First-principles data

OH-terminated α-cristobalite SiO$_2$(101) with 4.9 single Si-OH groups per nm², band of the Si-O stretch of OH bonded to Si (mixed with the bend of OH bonded to Si; motion of the slab's own bonds; the higher in wavenumber of 2 such; 4 modes per cell) at the reacting site after the step O-H* + Si(nPr)(OMe)3 → O-Si(nPr)(OMe)2* + MeOH, 1.6 nm² cell
functional: PBEsol
remark: the product may have lower forms
⟨d⟩ of the stretching bonds: 1.627 angstrom

m-HfO$_2$ (P21/c) with 1.56% S on the anion sublattice, stress-free, Hf32O63S cell
functional: r2SCAN+rVV10
average Bader charge per Hf atom: 2.71 e
average Bader charge per O atom: -1.36 e
average Bader charge per S atom: -1.16 e

BAs (space group F-43m) doped with Se to 1.1×10²¹ cm⁻³ (3.12% substitution of As), periodic array of neutral dopants, at the undoped r2SCAN lattice, no spin-orbit coupling
functional: LAK on r2SCAN geometries
remark: not checked against measurements
computed band gap of the pristine host: 1.714 eV

the reaction CH3OH* + F* → CH3O* + HF* on Ru(0001) precovered with 11.8 F per nm², 1.02 nm² cell
functional: RPBE//rev-vdW-DF2
remark: only an estimate, as no saddle converged; it binds differently on the clean surface
difference in gas-referenced transition-state energy between the covered and clean surfaces (covered − clean): 1.58 eV

Al$_3$As$_4$In in P$\bar{4}$3m, $\mathrm{Cr_{Al}}$, an ordered alloy
functional: HSE06
remark: less sure for a partly filled d or f shell; this method missed its lab check
charge-state transition level (0/−1) referenced to the VBM: 0.95 eV
charge-state transition level (0/−1) under the CBM: 1.20 eV

surface formed by adsorbing HCl on bare Cu$_2$O(111) at an areal density of 7.3 nm⁻², reaction HCl(g) → HCl(surface, split or whole), 1.24 nm² cell
functional: r2SCAN+rVV10
remark: not checked against measurements; a rebuilt layer, which a real surface needn't reach
average reaction energy from zero to this coverage: -1.56 eV
average reaction energy from 4.8 per nm² to this coverage: -1.03 eV

amorphous InGaO_x (In/Ga = 2/1), O atom (bonded to 2 In and 1 Ga; 3.82 Å from the defect) at interstitial H (charge -1; as a hydroxyl; nearest metals Ga at 2.5 Å, In at 2.5 Å, In at 2.9 Å, In at 2.9 Å and Ga at 2.9 Å)
functional: r2SCAN
remark: such values missed their lab check; a learned potential made the glass; metals trap two of the electrons, and in HSE06 such forms are almost never as stable as charge +1; includes a lasting rearrangement of the glass
¹⁷O quadrupole coupling constant (C_Q): 5.08 MHz
quadrupole asymmetry parameter η: 0.78

InGaZnO4 (R3m) with Lu on 6.25% of the Ga sites (7.7×10²⁰ cm⁻³), crystal with Ga and Zn in separate layers, periodic array of neutral dopants, at the undoped r2SCAN lattice, no spin-orbit coupling
functional: TASK on r2SCAN geometries
remark: not checked against measurements
free carriers per dopant in the host bands: 0.00

CH$_3$OH(ads) → CH$_2$OH(ads) + H(ads) on Ir(111) at a CO precoverage of 7.8 nm⁻², 1.03 nm² cell
functional: optB88-vdW//rev-vdW-DF2
remark: the same calculation in rev-vdW-DF2 missed its lab check on clean surfaces' barriers; the layer rearranges into a higher form than its reference, and a lower one may exist
activation barrier relative to the adsorbed reactant: 1.13 eV
activation barrier for the back reaction starting from separately adsorbed products: 1.02 eV
apparent activation barrier, referenced to the gas-phase reactant: 0.67 eV
difference in gas-referenced transition-state energy between the covered and clean surfaces (covered − clean): 0.58 eV

an extra Ir atom in organosilicate glass (SiCOH) with CH2 as a quarter of its bridges, Fermi level at mid-gap
functional: PBEsol on r2SCAN geometries
remark: not checked against measurements; the glass is a bond-switching model
most stable charge state: 0.00 e

a-InGaZnO (In:Ga:Zn = 1:4:1), O atom (bonded to 1 In and 2 Ga at 1.86 to 2.14 Å), defect-free, quenched sample 6
functional: LAK on r2SCAN geometries
remark: such values missed their lab check; a learned potential made the glass
¹⁷O quadrupole coupling constant (C_Q): 5.34 MHz

amorphous As2Se3, reaction As-Se + HCl → As-Cl + H-Se of one molecule with one As-Se bond, at one 2.4 Å bond picked as typical, with the attacked As bonded to 3 Se, and the leaving Se to 1 Se and 1 As at an angle of 97° to the bond
functional: rev-vdW-DF2 on r2SCAN+rVV10 geometries
remark: barely checked against measurements; a learned potential made the glass; other bonds change too; probably about 0.2 eV too low, to judge by coupled cluster on molecules; the highest of 2 saddles
barrier to reaction from the molecule's energetically most favourable state beside the bond: 1.09 eV

the reaction RhF6* → RhF5* + F* on Al/Rh-terminated RhAl(110) precovered with 4.0 C2H5 per nm², 1.01 nm² cell
functional: harmonic transition-state theory on optB88-vdW//rev-vdW-DF2
remark: the same calculation in rev-vdW-DF2 missed its lab check on clean surfaces' barriers; the layer rearranges into a higher form than its reference, and a lower one may exist; any barrier to entering the layer is left out; may be too fast, as any rise to the separated fragments isn't counted
log10 γ (reaction probability per gas-phase collision with the surface, no blocking by the layer, 300 °C): 0.0

hydrogen-terminated germanium (111) with one Ge-H bond per top-layer atom, etch step (*Ge)SiCl3 → *GeCl + SiCl2(g) (SiCl2 leaving), 1.25 nm² cell
functional: RPBE//r2SCAN+rVV10
remark: r2SCAN+rVV10 missed its lab check on barriers; the saddle covers only part of the step
activation energy E$_a$: 1.74 eV
largest forward energy span between any two states of the reaction profile, including desorption: 1.74 eV

aqueous HF plus H$_3$PO$_4$ cleavage of the Si-O bond at Si(OH)$_2$-O in the strained SiO$_2$ ring model Si(OH)$_2$O(SiH$_2$O), 3 further explicit waters, etchant at 1 mol/L, its parts already together, associative path
functional: PBE0-D3(BJ)/SMD//B3LYP-D4
remark: this method missed its lab check
ΔG‡ at 25 °C (maximum rise in G from the reactants or any prior minimum): 21.3 kJ mol⁻¹
lg(k/s⁻¹) per bond from Eyring theory at 25 °C and c(preassociated etchant) = 1 mol/L: 9.1

rhombohedral perovskite lanthanum aluminium oxide, As interstitial migration, path: the lowest for long-range travel, charge -1
functional: r2SCAN
remark: depends on the cell's size; not checked against measurements
barrier height for migration: 1.07 eV

the aqueous cleavage of the Ta-O bond of TaO(OH)2-OTaO(OH)2 (a cluster model of Ta2O5) by NH3, 3 further explicit waters, etchant at 1 mol/L, a path on which the metal first binds the new group
functional: LC-ωPBE-D3(BJ)/SMD//B3LYP-D4
remark: this method missed its lab check; includes the metal's uptake of water; the metal may hold too few waters; forms with a further bridge, which can be much lower, were left out
relative Gibbs energy of TS1 (Ta-N bond forming and H transfer, 25 °C, separated reactants taken as zero): -38.4 kJ mol⁻¹
G(TS2) − G(separated reactants) for the Ta–O bond-breaking step at 25 °C: -36.9 kJ mol⁻¹

hexagonal La2O3 in P-3m1, Al on La's site next to a vacancy of O, charge -2, spin 1, on the O site with 4 La at a mean 2.39 Å, about C1 symmetry, nucleus: Al with 3 O at 1.83 to 1.86 Å, part of the defect, 3.91 Å from the atom with the most spin
functional: HSE06
remark: the ground state is unsure; probably depends on the cell's size; the isotropic part lacks core polarization
²⁷Al principal hyperfine constant A$_{ii}$ (smallest in magnitude): 4.40 MHz
²⁷Al principal hyperfine constant A$_{ii}$ (middle in magnitude): 5.07 MHz
principal ²⁷Al hyperfine coupling of largest magnitude: 5.49 MHz

SiO2 on Si0.75Ge0.25(001) strained to Si, Si dangling bond (backed by two Si and one Ge, a model of the Pb1 centre) near the interface, 1.0 Å into the Si0.75Ge0.25 from interface 1, total charge -1, reaction: Si-H → bare Si + H in a nearby bond
functional: HISS
remark: one path at one site in one model; the products have a lower arrangement; the same calculation in HSE06 missed its lab check
energy of the final state relative to the neutral passivated site alone and an electron at the conduction edge of Si0.75Ge0.25: 2.79 eV

an extra Co atom in amorphous La2O3, Fermi level at mid-gap
functional: PBEsol on r2SCAN geometries
remark: not checked against measurements; a learned potential made the glass; this method may prefer other sites
most stable charge state: 1 e

3C-SiC in F-43m, F on C's site, charge +2, 1 unpaired electron
functional: r2SCAN
off-centre shift of fluorine relative to the lattice site: 0.30 angstrom

amorphous GaZnO_x (Ga/Zn = 2/1), O atom (bonded to 2 Ga and 1 Zn; 3.89 Å from the defect) at an O vacancy with one H 3.6 Å away (charge -1; as H on metal; the missing O was bonded to 2 Ga and 1 Zn; the metals nearest to the vacant site are Ga at 1.5 Å, Ga at 1.6 Å, Zn at 2.1 Å, Ga at 3.2 Å and Ga at 3.2 Å)
functional: r2SCAN
remark: not checked against measurements; a learned potential made the glass; metals trap two of the electrons; includes a lasting rearrangement of the glass; without the cell's charged background, about 0.2 eV higher per unit of positive charge; with the core hole its sign may differ
O 1s binding energy shift in the initial-state approximation, relative to the O mean in the pristine film: -0.32 eV
change in the atom's initial-state O 1s binding energy on introducing the defect: -0.02 eV

Ag-doped polar orthorhombic HfO$_2$ (Pca2₁) with Ag on 6.25% of cation sites and charge-compensating vacancies on 4.69% of O sites, stress-free, one quasi-random Hf30Ag2O61 cell, uniform polarization reversal through the tetragonal structure
functional: r2SCAN
remark: not checked against measurements; the tetragonal structure is no minimum here, so the path may pass by others
ferroelectric switching barrier: 31.8 meV per formula unit
E$_{reversed}$ − E$_{initial}$ (dopants fixed in place): 12.5 meV per formula unit
half the switched polarization along c: 38.4 μC/cm2

reaction Sc(Me-amd)3* → Sc(Me-amd)2* + Me-amd* on Al/Sc-terminated Al3Sc(111) precovered with 2.5 CH3CH(CH2)CH3 per nm², 2.03 nm² cell, Me-amd: N,N'-dimethylacetamidinate
functional: optB88-vdW//rev-vdW-DF2
remark: the same calculation in rev-vdW-DF2 missed its lab check on clean surfaces' barriers
activation barrier relative to the adsorbed reactant: 1.11 eV
apparent activation barrier, referenced to the gas-phase reactant: -1.18 eV
difference in gas-referenced transition-state energy between the covered and clean surfaces (covered − clean): 1.43 eV

amorphous InGaZnO$_4$ with no adsorbates, band of the symmetric C-H stretch of CH3 bonded to two Zn (one mode per cell) at the reacting site after the step AlMe2* → AlMe* + Me* (earlier: AlMe3 monomer dissociates at its bond to Me), 1.2 nm² cell
functional: r2SCAN+rVV10
remark: such values missed their lab check in r2SCAN+rVV10; one small patch, and a learned potential made the glass; the product may have lower forms
harmonic vibrational frequency: 2981 cm^-1
Morse-estimated fundamental ν$_{01}$: 2854 cm^-1
harmonic freq. (deuterated, H → D): 2144 cm^-1

reaction Rh(acac)(cod)* → Rh(acac)* + cod* on Rh(111) precovered with 0.6 acac per nm², 1.57 nm² cell, acac: acetylacetonate, cod: 1,5-cyclooctadiene
functional: RPBE//rev-vdW-DF2
remark: DFT didn't follow the whole path
apparent activation barrier, referenced to the gas-phase reactant: 2.48 eV

h-BN in P63/mmc, Si on B's site, net spin 0 μB at charge +1 and 1 μB at charge 0
functional: HSE06
charge-state transition level (+1/0) referenced to the VBM: 3.51 eV
charge-state transition level (+1/0) under the CBM: 2.04 eV
observed: BN (h-BN, P63/mmc): defect level below the conduction band = 1.2 eV (film, for Si, donor, approximate, measured above 700 K, temperature-dependent resistivity)

amorphous InGaO_x (In/Ga = 1/5), Ga atom (bonded to 4 O at 1.84 to 1.92 Å), defect-free, quenched sample 5
functional: LAK on r2SCAN geometries
remark: such values missed their lab check; a learned potential made the glass
quadrupole interaction constant C_Q of the ⁷¹Ga nucleus: 20.1 MHz

a-InGaZnO (In:Ga:Zn = 3:2:1), O atom (bonded to 2 In and 1 Ga; 2.44 Å from the defect) at an O vacancy holding two H (charge 0; as two H on metals; the missing O was bonded to 1 In, 1 Ga and 1 Zn; nearest metals Ga at 1.8 Å, Zn at 1.9 Å, In at 2.2 Å, Ga at 3.2 Å and Ga at 3.5 Å)
functional: r2SCAN
remark: such values missed their lab check; a learned potential made the glass
¹⁷O quadrupole coupling constant (C_Q): 4.77 MHz
quadrupole asymmetry parameter η: 0.65

amorphous In-Zn oxide (In:Zn = 1:2), O atom (bonded to 1 In and 3 Zn; 3.04 Å from the defect) at interstitial H (charge +1; as a hydroxyl; nearest metals Zn at 2.3 Å, Zn at 2.5 Å, Zn at 2.5 Å, In at 2.6 Å and Zn at 2.7 Å)
functional: r2SCAN
remark: not checked against measurements; a learned potential made the glass; without the cell's charged background, about 0.2 eV higher per unit of positive charge; with the core hole its sign may differ
O 1s binding energy shift in the initial-state approximation, relative to the O mean in the pristine film: -0.07 eV
change in the atom's initial-state O 1s binding energy on introducing the defect: -0.07 eV

amorphous GaZnO_x (Ga/Zn = 1/5), O atom (bonded to 2 Ga and 1 Zn; 3.05 Å from the defect) at interstitial H (charge +1; as a hydroxyl; nearest metals Zn at 2.4 Å, Ga at 2.5 Å, Zn at 2.6 Å, Ga at 2.6 Å and Zn at 2.8 Å)
functional: LAK on r2SCAN geometries
remark: such values missed their lab check; a learned potential made the glass
¹⁷O quadrupole coupling constant (C_Q): 4.64 MHz

hafnium zirconate in Pc, $\mathrm{N_{O}}$–$\mathrm{Al_{Hf}}$ complex, polar orthorhombic phase, Hf and Zr in alternate (001) planes, charge +3, spin 1/2, on the O site with 2 Hf and 1 Zr at a mean 2.11 Å, about C1 symmetry, nucleus: Al with 4 O at 1.79 to 1.89 Å, 1 N at 1.94 Å, 1 Hf at 2.91 Å and 1 Zr at 2.93 Å, part of the defect, 1.94 Å from the atom with the most spin
functional: PBEsol on HSE06 geometries
²⁷Al quadrupolar coupling constant: 12.3 MHz
net unpaired spin inside the atomic Voronoi polyhedron: 0.018 electrons